When an O atom (of a hydroxyl; neighbours Ga at 1.92 Å (which has 4 O), In at 2.15 Å (5 O); H at 0.973 Å; 0.97 Å from the defect) at interstitial H (charge +1; as a hydroxyl; nearest metals Ga at 2.6 Å, In at 2.8 Å, Ga at 2.9 Å, Zn at 3.0 Å and Zn at 3.4 Å) in a-InGaZnO4 at a low density of 4.75 g/cm³ is calculated with r2SCAN ΔSCF (remark: a learned potential made the glass; without the cell's charged background, about 0.2 eV higher per unit of positive charge), the ΔEB(O 1s) with respect to the pristine-film O average is 1.99 eV.
We ran PBEsol ΔSCF on r2SCAN geometries on Al on Hf's site next to Al on Hf's site in HfZrO4 [Pc] (polar orthorhombic phase, Hf and Zr in alternate (001) planes, charge -2, atom: O with 1 Al at 1.85 Å and 2 Zr at 2.01 to 2.15 Å, 1.9 Å from the defect) (remark: such values missed their lab check) and found that its oxygen 1s core-electron binding energy minus its value at the same site in the defect-free lattice is -1.06 eV and its O 1s core-level binding energy shift relative to the average over O sites in the perfect crystal is -0.83 eV.
When an O atom (bonded to 2 Si at 1.63 to 1.65 Å with an angle of 153°; 3.2 Å from the defect's centre; 0.9 Å into the amorphous SiO2 from the interface) at an N dangling bond (backed by two Si) with Se in place of the N (charge 0; 2.1 Å into the amorphous SiO2 from the interface) in a stack of SiO2/Si(001) system with nitrogen incorporation is calculated with HSE06 ΔSCF (remark: atoms' shifts narrowly missed their lab check; one small model of the interface), the O 1s core-level shift relative to the same atom in the defect-free structure is 0.12 eV.
We ran HSE06 ΔSCF on an O atom (bonded to 1 H at 0.96 Å and 2 Al at 1.81 to 1.87 Å; bonded to the added H; 3.6 Å into the amorphous Al2O3 from the interface) at interstitial H (charge +1; 4.2 Å into the amorphous Al2O3 from the interface) in a stack of amorphous Al2O3 on bixbyite In2O3(001) (remark: atoms' shifts narrowly missed their lab check; one small model of the interface; includes a wider rearrangement of the stack; includes this model's interface dipole) and found that its core-level O 1s binding-energy shift (relative to the mean line inside the bixbyite In2O3 without the defect) is 3.09 eV.
We ran r2SCAN ΔSCF on an O atom (bonded to 3 Hf at 1.99 to 2.12 Å; 3.0 Å from the defect's centre; 4.3 Å into the monoclinic HfO2(001) from the electrode's outer plane) at Al on Hf's site (2.8 Å into the monoclinic HfO2(001) from the electrode's outer plane) in a stack of Ti3AlC–monoclinic HfO2–Ti3AlC junction with all three layers (001)-oriented (remark: atoms' shifts narrowly missed their lab check; one small model of the interface; the stack's own moments are left out; the shift's zero is unsure by a few tenths of an eV) and found that its O 1s binding energy minus its mean over atoms 3 to 5.5 Å from the metal in monoclinic HfO2(001) without the defect is -0.46 eV.
When an O atom (in MoO2; bonded to Mo) of the adsorbed product of the step MoO2Cl* → MoO2* + Cl* (earlier: MoO2Cl2 dissociates at its bond to Cl) on TiO2(101) (anatase, clean surface) (surface coverage 0.86 nm⁻²) is calculated with PBEsol ΔSCF on r2SCAN+rVV10 geometries (remark: not checked against measurements; the product may have lower forms), the O 1s BE shift (reference: O attached to Mo in MoO2Cl2 vapor) is -2.36 eV.
We ran LAK ΔSCF on r2SCAN geometries on an O atom (neighbours In at 2.15 Å (which has 5 O), In at 2.16 Å (5 O), In at 2.30 Å (6 O), In at 2.33 Å (6 O); 1.95 Å from the defect) at an O vacancy (charge +2; the missing O was bonded to 4 In; nearest metals In at 2.0 Å, In at 2.2 Å, In at 2.3 Å, In at 3.0 Å and Ga at 3.2 Å) in amorphous In-Ga mixed oxide with a molar In-to-Ga ratio of 3:1 (remark: not checked against measurements; a learned potential made the glass; without the cell's charged background, about 0.2 eV higher per unit of positive charge) and found that its ΔEB(O 1s) with respect to the pristine-film O average is 0.32 eV.
We ran r2SCAN ΔSCF on r2SCAN+rVV10 geometries on an O atom (bonded to O and Si of the surface) of adsorbed atomic O on dehydrated amorphous SiO2 with strained, exposed Si sites and 1.4 free OH/nm² (surface coverage 0.69 nm⁻²) (remark: not checked against measurements; one small patch, and a learned potential made the glass; the surface is metastable, as it has a lower form; a bond of the surface opens; less sure, as electrons probably drifted into a level that the hole pulls down) and found that its XPS chemical shift of O 1s vs. O bonded to 2 H in H2O(g) is -0.49 eV and its screening contribution to the O 1s binding energy shift with respect to O bound to 2 H atoms in gaseous H2O is -2.82 eV.